As measured, AuBr (phase not stated) has a density of 7.9 g/cm³ and a cohesive energy of 494 kJ/mol (heats of formation). r2SCAN+rVV10 gives AuBr in P42/ncm a ρ of 8.45 g/cc, an E_compound − E_competing phases of 8 meV atom⁻¹ and a cohesive energy (E_coh) of 2.75 eV/atom.